First-principles data

Q: What does derived from HSE06, and from the study of doping limits (r2SCAN, against HSE06's band edges) give for calcium magnesium nitride (P-3m1)?
A: The doping-limit window width is 2.74 eV.

Q: What does r²SCAN give for As1 Sc6 Se5 (C2/m)?
A: The mass per unit volume is 5.00 g/cm^3, the signed distance to the hull of all other phases (positive above) is 13 meV atom⁻¹, the cohesive energy is 5.11 eV atom⁻¹ and the electronic DOS g(EF) is 0.49 per eV per atom.